Relaxed structures from a DFT study of the etch step (*C)2(*CH)CH + F(g) → (*C)2(*CH)C• + HF(g) (F• taking H) on diamond(100)-(2×1), with one H on each dimer atom

They can include metastable forms and reference structures, such as a clean host or a free molecule. Learned potentials proposed many of the starting structures, and made any amorphous part.

A slab (C128FH32, net moment 1 μB), relaxed in r2SCAN+rVV10 with the first 64 atoms held:
161
Lattice="10.0616 0 0 0 10.0616 0 0 0 22.5" pbc="T T F"
H 0 0.053 6
H 2.515 0.054 6
H 5.031 0.055 6
H 7.546 0.054 6
H 0 2.539 6.028
H 2.516 2.54 6.028
H 5.031 2.541 6.029
H 7.546 2.54 6.028
H 0 5.085 6
H 2.516 5.085 6
H 5.031 5.085 6.001
H 7.546 5.085 6
H 0 7.57 6.028
H 2.517 7.57 6.029
H 5.031 7.57 6.028
H 7.544 7.57 6.029
C 0 0.473 7.012
C 2.515 0.473 7.012
C 5.031 0.474 7.012
C 7.546 0.473 7.012
C 0 2.096 7.029
C 2.515 2.097 7.029
C 5.031 2.097 7.03
C 7.546 2.097 7.029
C 0 5.504 7.012
C 2.515 5.504 7.012
C 5.031 5.504 7.012
C 7.546 5.504 7.012
C 0 7.127 7.03
C 2.516 7.127 7.03
C 5.031 7.127 7.029
C 7.546 7.127 7.03
C 1.258 0.11 7.818
C 3.773 0.11 7.818
C 6.288 0.11 7.818
C 8.804 0.11 7.818
C 1.258 2.446 7.843
C 3.773 2.446 7.844
C 6.289 2.446 7.844
C 8.804 2.446 7.843
C 1.258 5.141 7.818
C 3.773 5.141 7.819
C 6.288 5.141 7.819
C 8.804 5.141 7.818
C 1.258 7.477 7.843
C 3.774 7.477 7.843
C 6.288 7.477 7.843
C 8.804 7.477 7.843
C 1.258 3.808 8.638
C 3.773 3.808 8.638
C 6.289 3.808 8.638
C 8.804 3.808 8.638
C 1.258 8.839 8.638
C 3.773 8.839 8.638
C 6.288 8.839 8.638
C 8.804 8.839 8.638
C 1.258 1.258 8.823
C 3.773 1.258 8.823
C 6.288 1.258 8.823
C 8.804 1.258 8.823
C 1.258 6.289 8.823
C 3.773 6.289 8.824
C 6.288 6.289 8.824
C 8.804 6.289 8.823
C 0 3.808 9.563
C 2.516 3.808 9.563
C 5.031 3.808 9.564
C 7.546 3.808 9.563
C 0 8.84 9.563
C 2.516 8.84 9.563
C 5.031 8.839 9.563
C 7.546 8.84 9.563
C 0 1.262 9.674
C 2.516 1.261 9.675
C 5.031 1.261 9.675
C 7.546 1.262 9.675
C 0 6.29 9.674
C 2.515 6.291 9.675
C 5.031 6.291 9.676
C 7.547 6.291 9.675
C 0 2.556 10.457
C 2.516 2.556 10.457
C 5.031 2.556 10.457
C 7.546 2.556 10.457
C 0 7.587 10.455
C 2.518 7.588 10.456
C 5.031 7.587 10.457
C 7.543 7.588 10.456
C 0 0.009 10.568
C 2.516 0.009 10.569
C 5.031 0.008 10.569
C 7.545 0.009 10.569
C 0 5.038 10.569
C 2.516 5.038 10.569
C 5.031 5.039 10.569
C 7.546 5.038 10.569
C 1.258 2.558 11.308
C 3.773 2.558 11.309
C 6.288 2.558 11.309
C 8.804 2.559 11.308
C 1.259 7.582 11.303
C 3.774 7.589 11.309
C 6.288 7.589 11.309
C 8.802 7.581 11.303
C 1.258 0.013 11.493
C 3.773 0.009 11.495
C 6.288 0.009 11.495
C 8.803 0.014 11.493
C 1.258 5.037 11.495
C 3.773 5.039 11.495
C 6.288 5.039 11.495
C 8.803 5.037 11.495
C 1.257 1.374 12.289
C 3.773 1.371 12.29
C 6.289 1.371 12.29
C 8.804 1.374 12.289
C 1.258 3.705 12.314
C 3.773 3.706 12.314
C 6.289 3.706 12.314
C 8.804 3.705 12.314
C 1.261 6.398 12.289
C 3.774 6.401 12.289
C 6.288 6.401 12.289
C 8.8 6.398 12.289
C 3.773 8.737 12.314
C 6.288 8.737 12.314
C 1.26 8.751 12.319
C 8.802 8.751 12.318
C 0 8.345 13.031
C 0 1.72 13.105
C 2.515 1.721 13.104
C 5.031 1.721 13.104
C 7.547 1.721 13.104
C 0 3.343 13.121
C 2.515 3.343 13.121
C 5.031 3.343 13.121
C 7.546 3.343 13.121
C 0 6.754 13.1
C 2.516 6.751 13.104
C 5.031 6.752 13.104
C 7.545 6.751 13.104
C 2.518 8.373 13.126
C 5.031 8.374 13.121
C 7.543 8.373 13.125
H 0 1.278 14.105
H 2.51 1.28 14.106
H 5.031 1.281 14.106
H 7.551 1.28 14.106
H 0 3.76 14.132
H 2.515 3.761 14.132
H 5.031 3.762 14.132
H 7.547 3.761 14.132
H 0 6.339 14.113
H 2.515 6.311 14.106
H 5.031 6.311 14.105
H 7.546 6.311 14.106
H 2.517 8.788 14.136
H 5.031 8.793 14.132
H 7.544 8.788 14.136
H 10.045 8.969 14.662
F 10.025 9.315 15.562

A slab (C128FH32, net moment 1 μB), relaxed in r2SCAN+rVV10 with the first 64 atoms held:
161
Lattice="10.0616 0 0 0 10.0616 0 0 0 22.5" pbc="T T F"
H 0 0.053 6
H 2.515 0.054 6
H 5.031 0.055 6
H 7.546 0.054 6
H 0 2.539 6.028
H 2.516 2.54 6.028
H 5.031 2.541 6.029
H 7.546 2.54 6.028
H 0 5.085 6
H 2.516 5.085 6
H 5.031 5.085 6.001
H 7.546 5.085 6
H 0 7.57 6.028
H 2.517 7.57 6.029
H 5.031 7.57 6.028
H 7.544 7.57 6.029
C 0 0.473 7.012
C 2.515 0.473 7.012
C 5.031 0.474 7.012
C 7.546 0.473 7.012
C 0 2.096 7.029
C 2.515 2.097 7.029
C 5.031 2.097 7.03
C 7.546 2.097 7.029
C 0 5.504 7.012
C 2.515 5.504 7.012
C 5.031 5.504 7.012
C 7.546 5.504 7.012
C 0 7.127 7.03
C 2.516 7.127 7.03
C 5.031 7.127 7.029
C 7.546 7.127 7.03
C 1.258 0.11 7.818
C 3.773 0.11 7.818
C 6.288 0.11 7.818
C 8.804 0.11 7.818
C 1.258 2.446 7.843
C 3.773 2.446 7.844
C 6.289 2.446 7.844
C 8.804 2.446 7.843
C 1.258 5.141 7.818
C 3.773 5.141 7.819
C 6.288 5.141 7.819
C 8.804 5.141 7.818
C 1.258 7.477 7.843
C 3.774 7.477 7.843
C 6.288 7.477 7.843
C 8.804 7.477 7.843
C 1.258 3.808 8.638
C 3.773 3.808 8.638
C 6.289 3.808 8.638
C 8.804 3.808 8.638
C 1.258 8.839 8.638
C 3.773 8.839 8.638
C 6.288 8.839 8.638
C 8.804 8.839 8.638
C 1.258 1.258 8.823
C 3.773 1.258 8.823
C 6.288 1.258 8.823
C 8.804 1.258 8.823
C 1.258 6.289 8.823
C 3.773 6.289 8.824
C 6.288 6.289 8.824
C 8.804 6.289 8.823
C 0 3.808 9.563
C 2.515 3.808 9.563
C 5.031 3.808 9.563
C 7.546 3.808 9.563
C 0 8.84 9.563
C 2.516 8.84 9.563
C 5.031 8.84 9.563
C 7.546 8.84 9.563
C 0 1.262 9.675
C 2.515 1.261 9.675
C 5.031 1.261 9.675
C 7.546 1.262 9.675
C 0 6.291 9.675
C 2.515 6.291 9.675
C 5.031 6.29 9.675
C 7.546 6.29 9.674
C 0 2.556 10.457
C 2.515 2.556 10.457
C 5.031 2.556 10.457
C 7.546 2.556 10.457
C 0.003 7.588 10.456
C 2.515 7.587 10.457
C 5.028 7.588 10.456
C 7.546 7.586 10.455
C 0.001 0.009 10.568
C 2.515 0.008 10.569
C 5.03 0.009 10.569
C 7.546 0.009 10.568
C 0 5.038 10.569
C 2.515 5.039 10.569
C 5.03 5.038 10.569
C 7.546 5.038 10.569
C 1.258 2.558 11.309
C 3.773 2.558 11.309
C 6.288 2.559 11.308
C 8.804 2.559 11.308
C 1.259 7.589 11.309
C 3.772 7.589 11.309
C 6.287 7.581 11.303
C 8.805 7.581 11.303
C 1.258 0.009 11.495
C 3.773 0.009 11.495
C 6.288 0.014 11.493
C 8.804 0.014 11.493
C 1.258 5.039 11.495
C 3.773 5.039 11.495
C 6.288 5.037 11.495
C 8.805 5.037 11.495
C 1.257 1.371 12.29
C 3.773 1.371 12.29
C 6.289 1.374 12.289
C 8.804 1.374 12.289
C 1.258 3.706 12.314
C 3.773 3.706 12.314
C 6.288 3.705 12.314
C 8.804 3.705 12.314
C 1.258 6.401 12.289
C 3.772 6.401 12.289
C 6.285 6.398 12.289
C 8.808 6.398 12.289
C 1.258 8.737 12.313
C 3.773 8.737 12.314
C 6.286 8.751 12.318
C 8.806 8.751 12.318
C 7.546 8.345 13.03
C 0 1.721 13.104
C 2.515 1.721 13.104
C 5.031 1.721 13.104
C 7.546 1.72 13.105
C 0 3.343 13.121
C 2.515 3.344 13.121
C 5.031 3.343 13.121
C 7.546 3.343 13.121
C 0.001 6.751 13.104
C 2.515 6.752 13.104
C 5.03 6.751 13.104
C 7.546 6.754 13.1
C 0.003 8.373 13.125
C 2.515 8.375 13.121
C 5.028 8.373 13.126
H 2.515 1.281 14.106
H 5.036 1.28 14.106
H 7.546 1.278 14.105
H 10.057 1.28 14.106
H -0.001 3.761 14.132
H 2.515 3.762 14.132
H 5.031 3.761 14.132
H 7.546 3.76 14.132
H 0 6.311 14.105
H 2.515 6.311 14.105
H 5.031 6.311 14.106
H 7.546 6.339 14.113
H 0.002 8.789 14.136
H 2.515 8.793 14.132
H 5.029 8.789 14.136
H 7.549 8.968 14.661
F 7.552 9.315 15.561
